Calculated properties

According to r2SCAN with HSE06 band edges, the V_Ge defect in Ga2MgGeN4 [I-42m] (remark: further charges may be stable) has a no. of unpaired e⁻ (charge -2) of 2 and a no. of unpaired e⁻ (charge -3) of 1. At the r2SCAN with HSE06 band edges level, the V_Na defect in NaHf2As3O12 [R-3c] (remark: further charges may be stable) shows a no. of unpaired e⁻ (charge 0) of 1 and a no. of unpaired e⁻ (charge -1) of 0.00. According to r2SCAN with HSE06 band edges, the Cd_Ag defect in Ag5YSr2S6 [C2/m] (crystallographic site 4i, (x, y, z) = (0.35, 0, 0.04)) has a no. of unpaired e⁻ (charge +1) of 0.00, a no. of unpaired e⁻ (charge 0) of 1 and a no. of unpaired e⁻ (charge -1) of 0.00. At the r2SCAN+rVV10 with HSE06 band edges level, the F_Se defect in ordered MgTe0.5Se0.5 [P3m1] shows a no. of unpaired e⁻ (charge +1) of 0.00, a no. of unpaired e⁻ (charge 0) of 1 and a no. of unpaired e⁻ (charge -1) of 0.00. At the r2SCAN with HSE06 band edges level, the V_P defect in SnCu4P10 [R3m] (site multiplicity 9, Wyckoff letter b, coordinates 0.17, 0.83, 0.33) shows a no. of unpaired e⁻ (charge +1) of 0.00 and a no. of unpaired e⁻ (charge 0) of 1. According to r2SCAN+rVV10 with HSE06 band edges, Te on I's site in ThNI [P4/nmm] has a no. of unpaired e⁻ (charge +3) of 0.00, a no. of unpaired e⁻ (charge 0) of 1 and a no. of unpaired e⁻ (charge -1) of 0.00. According to r2SCAN+rVV10 with HSE06 band edges, the V_C defect in Sc2CF2 [P-3m1] (remark: further charges may be stable) has a no. of unpaired e⁻ (charge +3) of 1, a no. of unpaired e⁻ (charge +2) of 0.00 and a no. of unpaired e⁻ (charge +1) of 1. According to r2SCAN with HSE06 band edges, interstitial O in Ba3P6O6N8 [P-3] has a no. of unpaired e⁻ (charge +1) of 1, a no. of unpaired e⁻ (charge -1) of 1 and a no. of unpaired e⁻ (charge -2) of 0.00. At the r2SCAN with HSE06 band edges level, N vacancy in Sr5Mo2N7 [P-1] (site 2i at 0.47 0.35 0.42) (remark: further charges may be stable) shows a no. of unpaired e⁻ (charge +1) of 0.00 and a no. of unpaired e⁻ (charge 0) of 1. According to r2SCAN with HSE06 band edges, the N_O defect in thortveitite-type scandium disilicate (crystallographic site 4i, (x, y, z) = (0.39, 0, 0.72)) (remark: further charges may be stable) has a no. of unpaired e⁻ (charge +3) of 2, a no. of unpaired e⁻ (charge +2) of 1, a no. of unpaired e⁻ (charge +1) of 0.00, a no. of unpaired e⁻ (charge 0) of 1 and a no. of unpaired e⁻ (charge -1) of 0.00. According to r2SCAN with HSE06 band edges, the Zr_Sc defect in ScBaRbSi3O9 [P2_1/c] (remark: further charges may be stable) has a no. of unpaired e⁻ (charge +1) of 0.00 and a no. of unpaired e⁻ (charge 0) of 1. At the r2SCAN with HSE06 band edges level, the H_i defect in ordered MgSe0.2S0.8 [I4/mmm] shows a no. of unpaired e⁻ (charge +1) of 0.00, a no. of unpaired e⁻ (charge 0) of 1 and a no. of unpaired e⁻ (charge -1) of 0.00. At the r2SCAN with HSE06 band edges level, the C_N defect in L-Mg2NF (remark: further charges may be stable) shows a no. of unpaired e⁻ (charge +1) of 2, a no. of unpaired e⁻ (charge 0) of 1 and a no. of unpaired e⁻ (charge -1) of 0.00. According to r2SCAN with HSE06 band edges, the V_O defect in double perovskite YSr2SbO6 (reduced coordinates (0.19, 0.02, 0.27), position 4e) (remark: further charges may be stable) has a no. of unpaired e⁻ (charge +2) of 0.00, a no. of unpaired e⁻ (charge +1) of 1 and a no. of unpaired e⁻ (charge 0) of 0.00. According to r2SCAN with HSE06 band edges, the Fe_Mg defect in MgTe2O5 [Pbcn] (remark: further charges may be stable) has a no. of unpaired e⁻ (charge +1) of 5 and a no. of unpaired e⁻ (charge 0) of 4. At the r2SCAN+rVV10 with HSE06 band edges level, the V_In defect in InScS3 [Cmc2_1] shows a no. of unpaired e⁻ (charge +3) of 0.00, a no. of unpaired e⁻ (charge +2) of 1, a no. of unpaired e⁻ (charge +1) of 0.00, a no. of unpaired e⁻ (charge -1) of 0.00 and a no. of unpaired e⁻ (charge -3) of 0.00.